Computed values

Q: What does PBEsol+D3(BJ) give for HBiSe₂O₆ (No. 36)?
A: The hole mass (harmonic mean over directions) is 1.931 m_e.

Task: estimate the PBEsol result for MgCdZnS₃ (No. 186).
Answer: hole mass (harmonic mean over directions) 0.490 m_e, shear modulus (Hill average) 21.23 GPa, Young's modulus (Hill average) 57.34 GPa, elastic constant C11 93.66 GPa and elastic constant C12 52.18 GPa

Q: What does TM give for CaHOAt (No. 12)?
A: The hole mass (harmonic mean over directions) is 0.737 m_e.

Q: What does r²SCAN+rVV10 give for an ultrathin sheet of Pb₅SnSe₆ (No. 38) (1-layer) (remark: doubtful)?
A: The hole mass (harmonic mean over directions) is 0.163 m_e.

Q: What does rev-vdW-DF2 give for Cd₃Hg₅O₈ (No. 1) (remark: doubtful)?
A: The hole mass (harmonic mean over directions) is 1.401 m_e.

Q: What does r2SCAN give for Cu₂SiSe₂S (No. 36)?
A: The hole mass (harmonic mean over directions) is 0.676 m_e and the energy of mixing from Cu2SiS3 and Cu2SiSe3 in the Cmc21 structure is 14.2 meV/atom.

Q: What does r²SCAN+SOC give for BaHfSe₃ (No. 63)?
A: The hole mass (harmonic mean over directions) is 0.758 m_e.

Task: estimate the rev-vdW-DF2 result for an ultrathin sheet of LiO₂Cl (No. 138) (2 ML).
Answer: hole mass (harmonic mean over directions) 3.138 m_e

Q: What does PBEsol give for HgMg2SeSTe (Cm) (remark: doubtful: the gap is so narrow that the bands may be inverted)?
A: The hole mass (harmonic mean over directions) is 0.139 m_e.

Task: estimate the LDA result for NaCdPS₄ (No. 82).
Answer: hole mass (harmonic mean over directions) 1.566 m_e

Task: estimate the r2SCAN result for an ultrathin sheet of PbGe₂Br₆ (No. 12) (2 ML).
Answer: hole mass (harmonic mean over directions) 1.688 m_e

Task: estimate the GLLB-SC result for Cd5HgS3Se3 (Cm).
Answer: hole mass (harmonic mean over directions) 0.308 m_e

Q: What does GAM give for Ag₃Zn₆Ga₂BO₁₂ (No. 23)?
A: The hole mass (harmonic mean over directions) is 2.184 m_e.

Task: estimate the optPBE-vdW result for BaPtTeO₆ (No. 149) (remark: doubtful).
Answer: hole mass (harmonic mean over directions) 3.874 m_e

Task: estimate the r²SCAN+rVV10 result for Zn₃Cd₃SnGe₅As₁₂ (No. 1) (remark: doubtful: the gap is so narrow that the bands may be inverted).
Answer: hole mass (harmonic mean over directions) 0.048 m_e

Q: What does PBEsol give for Zn₂Si₂PSb₃ (No. 5)?
A: The hole mass (harmonic mean over directions) is 0.132 m_e, the shear modulus (Hill average) is 35.83 GPa, the Young's modulus (Hill average) is 90.56 GPa, the highest zone-centre vibration of the computed cell is 428.2 cm⁻¹, the Poisson's ratio (Hill average) is 0.264 and the longitudinal speed of sound in a polycrystal is 4.778 km/s.